With r2SCAN+rVV10, we obtain for C<sub>6</sub>H<sub>5</sub>N<sub>2</sub>O<sub>6</sub>Rb (P2<sub>1</sub>/c, monoclinic) a formation energy of -0.5 eV/atom.
With r2SCAN, we obtain for SnIrTi (F-43m, cubic) a formation energy of -0.7 eV/atom.
Calculations on ULaBa<sub>2</sub>O<sub>6</sub> (I4/m, tetragonal) with r2SCAN+U yield a formation energy of -3.5 eV/atom.
With r2SCAN, we obtain for ScTaPt2 (Amm2) a formation energy of -0.9 eV/atom.
Calculations on C<sub>12</sub>H<sub>6</sub>O<sub>4</sub>S<sub>2</sub> (P2<sub>1</sub>/c, monoclinic) with r2SCAN+rVV10 yield a formation energy of -0.1 eV/atom.
Calculations on pyrochlore Mn<sub>2</sub>Yb<sub>2</sub>O<sub>7</sub> with r2SCAN+U yield a formation energy of -2.7 eV/atom.
Calculations on Al<sub>9</sub>Ni<sub>3</sub>Dy (R32, rhombohedral) with r2SCAN yield a formation energy of -0.6 eV/atom.
Calculations on V<sub>2</sub>Nb<sub>4</sub>Si<sub>3</sub>C<sub>3</sub> (C2/c, monoclinic) with r2SCAN yield a formation energy of -0.6 eV/atom.
Calculations on PmTl<sub>3</sub>Sb<sub>2</sub>S<sub>6</sub> (C2/m, monoclinic) with r2SCAN+rVV10 yield a formation energy of -0.8 eV/atom.
With r2SCAN, we obtain for Sn<sub>2</sub>AuNi (P-3m1, trigonal) a formation energy of -0.2 eV/atom.
With r2SCAN, we obtain for Cu<sub>2</sub>ScKP<sub>2</sub> (P-3m1, trigonal) a formation energy of -0.8 eV/atom.
Calculations on Nb2Ni2Ir (P4/mbm) with r2SCAN yield a formation energy of -0.4 eV/atom.